DFT results

1. NbOI2-type NbOBr2 monolayer, uniform polarization reversal at fixed lattice: r²SCAN (remark: not checked against measurements) switching barrier 26.00 meV per 8-atom cell
2. NbOI2-type NbOCl2 monolayer, at +2% strain along the halogen-bridged axis with the other axis held, uniform polarization reversal at fixed lattice: LDA (remark: not checked against measurements) switching barrier 1.82 meV per 8-atom cell
3. single layer of NbOI2-type NbOI2, +2% equibiaxial strain, uniform 180° polarization switching, no cell relaxation: r²SCAN (remark: not checked against measurements) switching barrier 96.34 meV per 8-atom cell